DFT results

Compound & Symmetry & Theory & Result \\
\hline
BCrO$_{4}$ & #82 & MS1 & mean atomic volume 12.8 Å³ per atom \\
AuGa$_{2}$Sc$_{3}$ & #123 & GGA-PBEsol & lowest optical-branch frequency at the BZ center (negative for an imaginary mode) 72.56 cm^-1 \\